Simulation summary

- hydroxylated (010) surface of β-Ga₂O₃ with terminal and bridging OH densities of 5.8 and 5.8 nm⁻², respectively, reaction O-SnI3* + H2O → O-SnI2(OH)* + HI (co-reactant's ligand exchange; following O-H* + SnI4 → O-SnI3* + HI; the grafted Sn is bonded to one O and two OH of the surface), A = 1.37 nm² per surface cell: HSE06-D3(BJ)//r2SCAN+rVV10 (remark: not checked against measurements) E_ads before reaction (negative = bound) -0.83 eV, E(separated products) − E(separated reactants) 0.89 eV, energy change from the separated reactants to the separated products, at the energetically preferred site found 0.71 eV
- MgZn₇Se₈ (F-43m, no. 216), Bi dopant on a Se site, ordered alloy, 16e site, 4 Zn neighbours at a mean 2.47 Å: r2SCAN with HSE06 band edges (remark: spin-orbit coupling matters here, and is left out; the host's gap may be too narrow; this method missed its lab check) donor level (0/+) above E_v 0.80 eV, donor ionization energy (0/+) 1.69 eV, acceptor ionization energy (-/0) 1.36 eV, acceptor level (-/0) below E_c 1.14 eV
- an extra S atom in amorphous TiN, in one cell, at the most stable site, with nearby atoms Ti 2.39, Ti 2.50, Ti 2.53, Ti 2.55, Ti 2.62, Ti 2.71 Å away, without zero-point energy: PBEsol on rescaled r2SCAN geometries (remark: not checked against measurements; a site's energy may be too low, if the glass itself settled; a most stable site has a host atom moved to another place, and a lower one may have been missed; a learned potential made the glass) solution energy E_s per dissolved atom at the energetically preferred site, from S₂ gas (spin S = 1) -3.33 eV
- neutral Si–N hydrolysis of SiF₃-NHSiH₃ (Si3N4 cluster model) in water, extra explicit H2O: 6, medium: pure water, mechanism: associative: ωB97M-V/SMD//B3LYP-D4 (remark: this method missed its lab check; no saddle was found, so a constrained structure stands in for it) electronic energy of the third transition state (Si–N bond breaking) with respect to the separated reactants -50.4 kJ/mol
- uncovered (111) face of copper, C atom (bonded to 2 H and 2 C) of intact adsorbed (3-aminopropyl)triethoxysilane, 0.67 nm⁻² coverage: r2SCAN ΔSCF on r2SCAN+rVV10 geometries (remark: its lab check passed, but had no case like this) C 1s core-level binding energy (CLBE, Fermi-level reference, aligned to one measured peak) 284.93 eV
- initially bare Nb(110), after adsorbing 3.3 I per nm², removal of one surface atom as NbI3(g), 0.92 nm² cell: rev-vdW-DF2//r2SCAN+rVV10 (remark: not checked against measurements; an upper bound) energy cost of removal at the easiest site found, with any ligands abstracted from the surface 9.88 eV
- the reaction Ru(CH3C(CH2)CH3)Cl3* → RuCl3* + CH3C(CH2)CH3* on Al/Ru-terminated RuAl(110): optB88-vdW//rev-vdW-DF2 (remark: this method puts whole depositions too far uphill) energy change of the surface reaction, each species adsorbed on its own 0.19 eV
- the aqueous cleavage of the Sn-O bond of SnF3-OSi(OH)3 (a cluster model of a silicate of Sn) by HF with H3O⁺, 3 further explicit waters, etchant at 1 mol/L, its parts already together, a path on which the metal first binds the new group: PBE0-D3(BJ)/SMD//B3LYP-D4 (remark: this method missed its lab check; the metal has fewer neighbors than in many solids, so may react far more easily than its film; the metal may hold too few waters; ωB97M-V's barriers on metals are below measured ones; forms with a further bridge, which can be much lower, were left out) effective activation Gibbs energy at 25 °C (maximum rise above the lowest preceding minimum, reactants included) 44.8 kJ/mol, log10 of the Eyring rate constant per bond (s⁻¹) at 25 °C and 1 M preassociated etchant 4.9
- clean amorphous Al₂O₃ surface, surface O atom (bonded to 2 Al; 3.7 Å below the adsorbate-free surface's top heavy atom) beside reacted EtOH (split into C2H5O (on Al) and H (on O)), 0.90 nm⁻² coverage: HSE06 ΔSCF on r2SCAN+rVV10 geometries (remark: one small patch, and a learned potential made the glass; other products may be lower) O 1s core-level binding energy (CLBE, from the surface's pre-adsorption vacuum level, aligned to one measured peak) 535.47 eV, O 1s core-level shift with respect to the substrate line -1.36 eV
- silicon (space group Fd-3m) substitutionally doped with zinc to 3.9×10²⁰ atoms/cm³ (0.781 atomic percent), ordered neutral dopants, r2SCAN lattice parameters of the pristine host, site symmetry -43m: r2SCAN (remark: not checked against measurements) mean nearest-neighbour distance of zinc 2.371 Å, Zn offset from the regular lattice position 0.00 Å, ⟨d_NN⟩ of the replaced atom in the pure host 2.357 Å
- TiN (Fm-3m, no. 225), vacancy-mediated Cd diffusion, replacing titanium, with a titanium-site vacancy as its partner: RPBE on r2SCAN geometries (remark: not checked against measurements; activation energies built on it missed their lab check) E_m (3D) 3.20 eV, maximum saddle-point energy of the dopant-moving jumps, with the lowest dopant–vacancy pair as zero 1.06 eV
- gas-phase dissociation TeH(OtBu)⁺ → Te(OtBu) + H⁺: ωB97M-V//ωB97X-D3(BJ) (remark: not checked against measurements; the ion is at best metastable) reaction energy for dissociation at 0 K 8.05 eV
- adlayer of MeCp on Si-terminated HfSi(210) (axes b < c < a), in-plane cell area 2.14 nm²: rev-vdW-DF2 (remark: not checked against measurements) mean formation energy per adsorbate at 3.3 per nm², against CH₄(g) and H₂(g) 5.36 eV
- diffusion of the pair of substitutional W and a vacancy on Al sites along the Σ5 (310)[001] symmetric tilt grain boundary in L12 Al3Sc: RPBE (remark: not checked against measurements) segregation energy relative to the same defect in bulk Al₃Sc (negative = favourable) -2.24 eV
- monoclinic ZrO₂ (P2₁/c, no. 14), defect pair of a Cl dopant on an O site and a Nb dopant on a Zr site, charge +1, spin 1/2, on the O site with 3 Zr at a mean 2.09 Å, about C1 symmetry, nucleus: O with 2 Zr at 2.08 to 2.10 Å and 1 Nb at 2.11 Å, 2.11 Å from the atom with the most spin: PBEsol on HSE06 geometries ¹⁷O A_iso 2.82 MHz, ¹⁷O dipolar hyperfine coupling T (A∥ = a_iso + 2T) -4.51 MHz, electric quadrupole interaction constant eQV_zz/h of O-17 -2.28 MHz, N↑ − N↓ in the atom's Voronoi cell 0.046 electrons
- NbN (P-6m2), In migration by the vacancy mechanism, on Nb's site, paired with a vacancy of Nb: RPBE on r2SCAN geometries (remark: not checked against measurements) binding energy of the solute–vacancy pair (positive values mean binding) 0.48 eV